{"formula": "CaScAu2", "sg": "P4/mmm", "xc": "r2SCAN", "⟨q_Bader⟩(Ca) [e]": 1.37, "⟨q_Bader⟩(Sc) [e]": 1.64, "⟨q_Bader⟩(Au) [e]": -1.51}
{"formula": "Cu6Zn6Sn", "sg": "Immm", "xc": "r2SCAN", "colour parameter L*": 90, "CIE 1976 a* coordinate": 1, "CIELAB b*": 3, "C*_ab": 3}
{"formula": "PdIn6Ga2O8", "sg": "Fm-3m", "xc": "r2SCAN", "band gap pressure coefficient [meV/GPa]": 26.2, "computed dE_g/d ln V [eV]": -3.64, "computed volume deformation potential of the minimum direct band gap [eV]": -3.45, "bulk modulus of elasticity [GPa]": 139}
{"formula": "Pt2As", "sg": "P63/mmc", "xc": "r2SCAN", "width of the hyperbolic frequency range [eV]": 0.00, "average interband ε₂ between 800 and 2500 nm": 46}
{"formula": "Tl2BaZnF6", "sg": "R-3", "xc": "r2SCAN", "density-of-states mass of conduction electrons [m₀]": 1.2, "N_C (300 K) [cm⁻³]": 3.1e+19, "gap to the next-higher conduction band [eV]": 0.94, "hole effective mass m_h* [m₀]": 4.2, "effective hole mass for density of states calculations [m₀]": 6.9, "valence band effective density of states N_v at 300 K [cm⁻³]": 4.5e+20}
{"formula": "MnZnAl2", "sg": "I-4m2", "xc": "r2SCAN", "heat of formation [eV per atom]": -0.22}
{"formula": "Zr4GaC3", "sg": "P6_3/mmc", "xc": "r2SCAN", "⟨q_Bader⟩(Zr) [e]": 1.84, "⟨q_Bader⟩(Ga) [e]": -1.10, "⟨q_Bader⟩(C) [e]": -2.09}
{"formula": "La8As3P4", "sg": "C2/m", "xc": "r2SCAN+rVV10", "V/N [Å³/atom]": 29.8}
{"formula": "SrLaMg2Ru", "sg": "P4/mmm", "xc": "r2SCAN", "PDOS(E_F) of strontium 4d orbitals per eV per atom of Sr": 0.77, "PDOS(E_F) of lanthanum 5d orbitals per eV per atom of La": 0.86, "PDOS(E_F) of lanthanum 4f orbitals per eV per atom of La": 0.16, "PDOS(E_F) of ruthenium 4d orbitals per eV per atom of Ru": 0.58}
{"formula": "Ag3InCl6", "sg": "P2_1/c", "xc": "r2SCAN", "mean Ag Bader volume [Å3]": 20.1, "mean In Bader volume [Å3]": 13.7, "mean Cl Bader volume [Å3]": 26.2}
{"formula": "MoPt6Cu", "sg": "P4/mmm", "xc": "r2SCAN", "mean Mo Bader volume [Å3]": 11.9, "mean Pt Bader volume [Å3]": 16.0, "mean Cu Bader volume [Å3]": 10.3}
{"formula": "Ca2Cu3AgSb4", "sg": "P-4m2", "xc": "r2SCAN", "absorptive part of the interband relative permittivity at 3 eV": 18, "absorptive part of the interband relative permittivity at 5 eV": 6.6}
{"formula": "AsTeSe", "sg": "C2/m", "xc": "r2SCAN+SOC", "electronic band gap at the r2SCAN+SOC level [eV]": 0.18}
{"formula": "CsLiCeCl5", "sg": "C2/c", "xc": "r2SCAN+U shifted to the HSE06 gap", "principal index of refraction at λ = 589 nm with vibration direction 13° from c": 1.54, "refractive index at 589 nm in a direction 35° from the a axis": 1.56, "n (E ∥ b, λ = 589 nm)": 1.57}
{"formula": "Ba2Ag7Zn2", "sg": "C2/m", "xc": "r2SCAN", "electric field gradient V_zz at Ba [×10²¹ V/m²]": 11.8, "quadrupole asymmetry parameter for barium": 0.49, "magnitude of C_Q(Ba) [MHz]": 67.2, "max. NQR freq. (Ba) [MHz]": 34.9, "electric field gradient V_zz at Zn [×10²¹ V/m²]": 6.14, "quadrupole asymmetry parameter for zinc": 0.10}
{"formula": "CoNiCuAl", "sg": "F-43m", "xc": "r2SCAN", "PDOS(E_F) of cobalt 3d orbitals per eV per atom of Co": 0.57, "PDOS(E_F) of nickel 3d orbitals per eV per atom of Ni": 0.36, "PDOS(E_F) of copper 3d orbitals per eV per atom of Cu": 0.16, "PDOS(E_F) of aluminum 3p orbitals per eV per atom of Al": 0.24}